First-principles data

Within rev-vdW-DF2, CCHCHCHO* on Mo(321) is found to have a smallest bond length between C of the adsorbate and Mo of the surface of 2.06 Å, a smallest bond length between O of the adsorbate and Mo of the surface of 2.16 Å, a maximum C-C bond length within the adsorbate of 1.46 Å, a maximum C–H bond distance in the adsorbate of 1.12 Å and a r(C–O) within the adsorbate of 1.44 Å.